Computed values

Q: What does DD-RSH-CAM give for Pt<sub>i</sub> in ordered In<sub>0.25</sub>Al<sub>0.75</sub>As [P-43m, no. 215] (alloy with ordered site occupancies) (remark: a lower state may be missing; spin-orbit coupling matters here, and is left out; less sure for a partly filled d or f shell; this method missed its lab check)?
A: The (+/0) level relative to the valence band maximum is 0.42 eV and the donor ionization energy (+/0) is 1.84 eV.

Q: What does G₀W₀@r2SCAN + r2SCAN relaxation energies give for Sn<sub>P</sub> in ordered In<sub>0.5</sub>Al<sub>0.5</sub>P [P-4m2, no. 115] (remark: a charge may not be stable; not converged with the cell's size; not checked against measurements)?
A: The (2+/+) level relative to the valence band maximum is 0.02 eV.

Task: estimate the r2SCAN+rVV10 + SOC result for Mg_Se in free-standing monolayer 2H-WSe<sub>2</sub> (remark: such values missed their lab check).
Answer: (+/0) level relative to the valence band maximum 0.09 eV, donor ionization energy (+/0) 1.33 eV, charge-state transition energy E(+1/0) on the absolute vacuum scale -5.00 eV, acceptor ionization energy (0/-) 1.23 eV, (0/-) level's depth below the conduction band minimum 0.18 eV and charge-state transition energy E(0/-1) on the absolute vacuum scale -3.86 eV

Q: What does DD-RSH-CAM give for Pt<sub>C</sub> in silicon carbodiimide nitride (Si<sub>2</sub>CN<sub>4</sub>) [Aea2, no. 41] (remark: spin-orbit coupling matters here, and is left out; less sure for a partly filled d or f shell; the carriers may be the host's own; a charge may not be stable)?
A: The (2+/+) level relative to the valence band maximum is 0.36 eV, the (2+/+) level's depth below the conduction band minimum is 7.10 eV, the (2-/3-) level relative to the valence band maximum is 5.59 eV, the (2-/3-) level's depth below the conduction band minimum is 1.87 eV, the (3-/4-) level relative to the valence band maximum is 6.52 eV and the (3-/4-) level's depth below the conduction band minimum is 0.93 eV.